compound	case	functional	remark	Rice-Wang change in work of separation per solute atom, solute on the Ir fracture surface (negative if embrittling) [eV]
nitrogen at the coincidence-lattice interface of iridium (111) with the oxygen-terminated (0001) face of α-quartz SiO₂	solute coverage 1 atom per 0.83 nm², 13:4 coincidence cell, 13.9° rotation, SiO₂ strained -0.4% and -0.4%	RPBE	the same calculation in r2SCAN missed its lab check; an idealized interface, with no sites tried inside the SiO2; the partner has distorted; the fracture surfaces are metastable; the bare oxygen-rich face may have a lower form	-1.24